Calculated properties

Al₃Sc in Pm-3m, randomly distributed substitutional Ru on Al sites, c = 12.0/100 per lattice site, or 16% relative to Al sites only by DFT (PBEsol) -> root mean square deviation (RMSD) of atomic positions from the lattice sites 0.12 Å, largest principal lattice strain in any cell vs. the perfect crystal at the same volume (±2 points) 0.6 %